Simulation summary

GGA-PBEsol predicts that chalcostibite CuSbS₂ (100) (6.0 Å film) has an ionization potential (IP) of 5.01 eV. Experimentally, CuSbS2 (Pnma) has an ionisation energy of 4.98 eV (surface cleaned in vacuo, no thermal treatment, Sb- and S-rich surface, XPS).
MACE-MPA-0 (machine-learned potential) gives a neutral Cd vacancy in Cd2Sn3O8 (C2/m) (26-atom cell, from the pure elements) a formation enthalpy of 5.34 eV.
PET-OMAD-S+D3(BJ) (machine-learned potential) predicts that BiSbS₃ (P2₁/m) has a ΔE_f of -0.44 eV/atom.
r²SCAN predicts that magnesium substituting for silver (MgAg) in rhombohedral AgSbTe₂ (1 in 7) has an energy of substitution of -1.30 eV.
DFT-LDA predicts that Mg₃NiO₄ (Pm3̄m) (remark: not the ground state) has a DOS within ~0.4 eV of E_F of 0.205 states/eV per atom.
GGA-PBE gives BaSrZrTiO₆ (Pmmm) (remark: doubtful: it includes the strain energy of another functional's geometry) a ΔE_f of -3.16 eV/atom.
GGA-PBE predicts that a (001)-cut slab of AuGa (about 10 Å thick, with Zn for the outermost Ga) has a mean nearest-neighbour (NN) spacing of 2.621 Å, a thickness between the outermost atoms of 8.094 Å and a separation between a replacement atom and the closest atom in the rest of the thin film of 2.573 Å.
GGA-PBE predicts that As substituting for S in rock-salt BaS (Fm-3m) (1 in 16) (remark: doubtful: it includes the strain energy of another functional's geometry) has an energy of substitution of 3.16 eV.
DFT-LDA predicts that TaFe (Pm3̄m) has a cell volume per atom of 13.5 A^3/atom.
SevenNet-0 (machine-learned potential) gives Ni₃Sn₂Sb₂ (C2/m) a lowest zone-center optical phonon frequency (negative if imaginary) of 61.26 cm-1.
PW91 gives CdHgSTe (112̄0) (P3m1) (8.7 Å film) an ionization potential (IP) of 5.39 eV.
GGA-PBEsol gives a freestanding sheet of Pb₂Ge₂SSe₂Te (remark: doubtful) a CBM depth below vacuum of 3.26 eV.
HSE gives ZrSnS₂Se₂ (P3m1) a calculated width of the largest electronic gap close to E_F of 1.290 eV and a calculated highest occupied to lowest unoccupied eigenvalue gap of 1.290 eV.
LDA (VWN) gives a freestanding sheet of HfNbSe₄ (P2/m) (1 layer) (remark: doubtful) a DOS within ~0.2 eV of E_F of 0.468 states/eV per atom.
GGA-PBE predicts that a neutral molybdenum antisite on the tungsten site (MoW) in TaWMo₂N₄ (P3m1) (32-atom cell) has a DOS within ~0.4 eV of E_F of 0.679 states/eV per atom.
GGA-PBE gives ZrO₂ (100) (P4₂/nmc) (9.0 Å film) a surface energy per unit area of 1.32 J m-2. As measured, ZrO2 (tetragonal, P42/nmc) has a mean surface energy of 0.9 J/m² (nanostructure, surface enthalpy, nanocrystalline samples, area from XRD crystallite size, oxide melt solution calorimetry).